Calculations on rhombohedral CoAg (R-3m, no. 166) with DFT-LDA (remark: doubtful: it includes the strain energy of another functional's geometry) yield an energy relative to the Cmmm structure of -63.27 meV/atom.